First-principles data

TeIBr in P2₁/c, #14 by optB86b-vdW → magnetic moment 0.00 μB/atom